We ran PBEsol on the (101) surface of HfSb2 (space group I4/mcm) (11.3 Å film) and found that its computed energy band gap is 0.0 eV.

When the (100) surface of AcZn2VN4 (space group I-42m) (13.4 Å film) is calculated with HSE06, the computed energy band gap is 1.7 eV.

We ran HSE03 on a BeZnTe₂(010) slab (space group No. 26) (film 7.1 angstroms in thickness) and found that its computed energy band gap is 2.7 eV.

We ran MS-PBEl on a SrAu₂Ga(112̄0) slab (space group No. 194) (film 11.3 angstroms in thickness) and found that its computed energy band gap is 0.0 eV.

When a La₃Pt₂NiIn₃(101̄0) slab (space group No. 189) (film 6.6 angstroms in thickness) is calculated with HISS, the computed energy band gap is 0.0 eV.

When an ordered Mg₀.₅Cd₀.₅S₀.₅Se₀.₅(100) slab (space group No. 31) (film 10.4 angstroms in thickness) is calculated with TASK, the computed energy band gap is 3.7 eV.

We ran HSE06 on the (010) surface of La2S3 (space group C2/m) (12.6 Å film) and found that its computed energy band gap is 3.2 eV. In experiments on bulk La2S3 (phase not stated), the band gap is 2.7 eV.

When an ordered Hg₀.₅Zn₀.₅Se(100) slab (space group No. 33) (film 3.6 angstroms in thickness) is calculated with HSE06, the computed energy band gap is 2.3 eV.